{"compound": "Cs2ScGaBr6", "space_group": "Fm-3m, #225", "method": "r2SCAN+rVV10 with independent particles and HSE06's gap, at long wavelengths", "Δn(ω→0) in the IPA": 0.000, "index of refraction n(λ → ∞) at the independent-particle level": 1.95}
{"compound": "Cs2AgI5", "space_group": "Pm", "method": "r2SCAN+rVV10 with independent particles and HSE06's gap, at long wavelengths", "Δn(ω→0) in the IPA": 1.255, "index of refraction n(λ → ∞) at the independent-particle level": 2.39}
{"compound": "SnSbSe2Cl", "space_group": "R3m, #160", "method": "r2SCAN+rVV10 with independent particles and HSE06's gap, at long wavelengths", "Δn(ω→0) in the IPA": 0.382, "index of refraction n(λ → ∞) at the independent-particle level": 3.80}
{"compound": "ilmenite TiSnO3", "method": "r2SCAN+rVV10 with independent particles and HSE06's gap, at long wavelengths", "Δn(ω→0) in the IPA": 0.141, "index of refraction n(λ → ∞) at the independent-particle level": 2.33}
{"compound": "LiCa3NbN4", "space_group": "I41/a, #88", "method": "r2SCAN with independent particles and HSE06's gap, at long wavelengths", "Δn(ω→0) in the IPA": 0.084, "index of refraction n(λ → ∞) at the independent-particle level": 2.24}
{"compound": "YSBr", "space_group": "Pmmn, #59", "method": "r2SCAN with independent particles and HSE06's gap, at long wavelengths", "Δn(ω→0) in the IPA": 0.105, "index of refraction n(λ → ∞) at the independent-particle level": 2.04}
{"compound": "RbTi2O2F5", "space_group": "Pmm2, #25", "method": "r2SCAN with independent particles and HSE06's gap, at long wavelengths", "Δn(ω→0) in the IPA": 0.355, "index of refraction n(λ → ∞) at the independent-particle level": 1.67}
{"compound": "As8O11", "space_group": "P1", "method": "r2SCAN with independent particles and G0W0's gap, at long wavelengths", "Δn(ω→0) in the IPA": 0.072, "index of refraction n(λ → ∞) at the independent-particle level": 1.92}
{"compound": "RaHgTeS", "space_group": "Cmc21, #36", "method": "r2SCAN with independent particles and vdW-DF-cx's gap, at long wavelengths", "Δn(ω→0) in the IPA": 0.439, "index of refraction n(λ → ∞) at the independent-particle level": 3.01}
{"compound": "SrGe2S5", "space_group": "Fd-3m, #227", "method": "r2SCAN+rVV10 with independent particles and HSE06's gap, at long wavelengths", "Δn(ω→0) in the IPA": 0.000}
{"compound": "CsAuS", "space_group": "Cmcm", "method": "r2SCAN+rVV10 with independent particles and HSE06's gap, at long wavelengths", "Δn(ω→0) in the IPA": 0.343, "index of refraction n(λ → ∞) at the independent-particle level": 2.14}
{"compound": "Cs2PdI4", "space_group": "P4/mmm", "method": "r2SCAN+rVV10 with independent particles and HSE06's gap, at long wavelengths", "Δn(ω→0) in the IPA": 0.287, "index of refraction n(λ → ∞) at the independent-particle level": 1.92}
{"compound": "KInBr2", "space_group": "R-3m, #166", "method": "r2SCAN+rVV10 with independent particles and HSE06's gap, at long wavelengths", "Δn(ω→0) in the IPA": 0.013, "index of refraction n(λ → ∞) at the independent-particle level": 1.95}
{"compound": "NaCdP", "space_group": "P4/nmm, #129", "method": "r2SCAN+rVV10 with independent particles and HSE06's gap, at long wavelengths", "Δn(ω→0) in the IPA": 0.164, "index of refraction n(λ → ∞) at the independent-particle level": 3.03}
{"compound": "CdAlSbS", "space_group": "R3m, #160", "method": "r2SCAN+rVV10 with independent particles and HSE06's gap, at long wavelengths", "Δn(ω→0) in the IPA": 0.027, "index of refraction n(λ → ∞) at the independent-particle level": 2.72}
{"compound": "Cd2Br5(CN)", "space_group": "Cm, #8", "method": "r2SCAN+rVV10 with independent particles and HSE06's gap, at long wavelengths", "Δn(ω→0) in the IPA": 0.746, "index of refraction n(λ → ∞) at the independent-particle level": 1.93}
{"compound": "CsCdScSe3", "space_group": "Cmcm", "method": "r2SCAN with independent particles and HSE06's gap, at long wavelengths", "Δn(ω→0) in the IPA": 0.185, "index of refraction n(λ → ∞) at the independent-particle level": 2.37}
{"compound": "CsAg3Te2", "space_group": "C2/m, #12", "method": "r2SCAN+rVV10 with independent particles and HSE06's gap, at long wavelengths", "Δn(ω→0) in the IPA": 0.062, "index of refraction n(λ → ∞) at the independent-particle level": 2.81}
{"compound": "alpha-SnO", "space_group": "P4/nmm", "method": "r2SCAN with independent particles and HSE06's gap, at long wavelengths", "Δn(ω→0) in the IPA": 0.203, "index of refraction n(λ → ∞) at the independent-particle level": 2.58, "measured": "refractive index 2.78 (at 589 nm)"}
{"compound": "Hg3Ge3Si5O17", "space_group": "P1, #1", "method": "r2SCAN with independent particles and HSE06's gap, at long wavelengths", "Δn(ω→0) in the IPA": 0.318, "index of refraction n(λ → ∞) at the independent-particle level": 1.70}
{"compound": "K4CdP2", "space_group": "R-3m", "method": "r2SCAN+rVV10 with independent particles and r2SCAN+rVV10's gap, at long wavelengths", "Δn(ω→0) in the IPA": 0.631, "index of refraction n(λ → ∞) at the independent-particle level": 2.35}
{"compound": "K2Na2BaP2", "space_group": "R-3m, #166", "method": "r2SCAN+rVV10 with independent particles and HSE06's gap, at long wavelengths", "Δn(ω→0) in the IPA": 0.031, "index of refraction n(λ → ∞) at the independent-particle level": 2.57}
{"compound": "Br4Cl3F", "space_group": "Amm2, #38", "method": "r2SCAN+rVV10 with independent particles and HSE06's gap, at long wavelengths", "Δn(ω→0) in the IPA": 1.127, "index of refraction n(λ → ∞) at the independent-particle level": 2.21}
{"compound": "InAlO3", "space_group": "P63/mmc, #194", "method": "r2SCAN+rVV10 with independent particles and G0W0's gap, at long wavelengths", "Δn(ω→0) in the IPA": 0.042, "index of refraction n(λ → ∞) at the independent-particle level": 1.81}
{"compound": "Hg6(PF6)Te4F3", "space_group": "I4/m", "method": "r2SCAN with independent particles and HSE06's gap, at long wavelengths", "Δn(ω→0) in the IPA": 0.013, "index of refraction n(λ → ∞) at the independent-particle level": 2.25}
{"compound": "SnSb2Te3I2", "space_group": "R-3m, #166", "method": "r2SCAN+rVV10 with independent particles and HSE06's gap, at long wavelengths", "Δn(ω→0) in the IPA": 0.553, "index of refraction n(λ → ∞) at the independent-particle level": 4.44}
{"compound": "NaHS", "space_group": "R3m, #160", "method": "r2SCAN with independent particles and r2SCAN's gap, at long wavelengths", "Δn(ω→0) in the IPA": 0.014, "index of refraction n(λ → ∞) at the independent-particle level": 1.84}
{"compound": "K2Cd2Si2O7", "space_group": "P-31m, #162", "method": "r2SCAN with independent particles and HSE06's gap, at long wavelengths", "Δn(ω→0) in the IPA": 0.005, "index of refraction n(λ → ∞) at the independent-particle level": 1.73}
{"compound": "CdTiS3", "space_group": "I-42d, #122", "method": "r2SCAN with independent particles and HSE06's gap, at long wavelengths", "Δn(ω→0) in the IPA": 0.023, "index of refraction n(λ → ∞) at the independent-particle level": 2.45}
{"compound": "paraelectric SbSI", "space_group": "Pnma, #62", "method": "r2SCAN+D4 with independent particles and r2SCAN+D4's gap, at long wavelengths", "Δn(ω→0) in the IPA": 0.706, "index of refraction n(λ → ∞) at the independent-particle level": 3.17, "measured": "SbSI (phase not stated): refractive index 3.2 (single crystal, middle principal value, typical value)"}
{"compound": "SiP2OF2", "space_group": "P-1, #2", "method": "r2SCAN+rVV10 with independent particles and HSE06's gap, at long wavelengths", "Δn(ω→0) in the IPA": 0.490, "index of refraction n(λ → ∞) at the independent-particle level": 2.33}
{"compound": "cubic CdF2", "method": "r2SCAN+rVV10 with independent particles and HSE06's gap, at long wavelengths", "Δn(ω→0) in the IPA": 0.000, "index of refraction n(λ → ∞) at the independent-particle level": 1.59, "measured": "refractive index 1.56 (C1 (fluorite), at 589 nm)"}